First-principles data

Calculations on Sr2Pt2Ag in Immm with r2SCAN yield a resistivity times mean free path along worst axis of 33.1 ×10⁻¹⁶ Ω m².

Calculations on Ti₃Fe₂Ga₃ in P-62m, no. 189 with r2SCAN yield a resistivity times mean free path along worst axis of 23.5 ×10⁻¹⁶ Ω m² and a spin polarisation of current of 30 %.

Calculations on shandite-type Rh₃Sn₂S₂ with r2SCAN yield a resistivity times mean free path along worst axis of 30.3 ×10⁻¹⁶ Ω m² and a spin polarisation of current of 21 %.

Calculations on TiNiPd₆ in P4/mmm, no. 123 with r2SCAN yield a resistivity times mean free path along worst axis of 19.9 ×10⁻¹⁶ Ω m².

With r2SCAN, we obtain for Sc₄AuGaC₂ in P-6m2, no. 187 a resistivity times mean free path along worst axis of 88.2 ×10⁻¹⁶ Ω m² and a spin polarisation of current of -10 %.

With r2SCAN, we obtain for ZrNi₄Ge₂ in P4₂/mnm, no. 136 a resistivity times mean free path along worst axis of 15.6 ×10⁻¹⁶ Ω m².

With r2SCAN, we obtain for Ni₁₄GaSi in P4/mmm, no. 123 a resistivity times mean free path along worst axis of 11.5 ×10⁻¹⁶ Ω m² and a spin polarisation of current of 52 %.

With r2SCAN, we obtain for Ca2La2RhPt2 in C2/m a resistivity times mean free path along worst axis of 26.1 ×10⁻¹⁶ Ω m².

Calculations on Mn₂Fe₂Co₂GaAl in P-4m2, no. 115 with r2SCAN yield a resistivity times mean free path along worst axis of 14.9 ×10⁻¹⁶ Ω m² and a spin polarisation of current of 88 %.

With r2SCAN, we obtain for Sc₄AuSnN in Cmcm, no. 63 a resistivity times mean free path along worst axis of 43.3 ×10⁻¹⁶ Ω m².

With r2SCAN, we obtain for Au₅Ga in Cmmm, no. 65 a resistivity times mean free path along worst axis of 13.5 ×10⁻¹⁶ Ω m².

With r2SCAN, we obtain for V₂MoRu in P4/mmm, no. 123 a resistivity times mean free path along worst axis of 13.7 ×10⁻¹⁶ Ω m².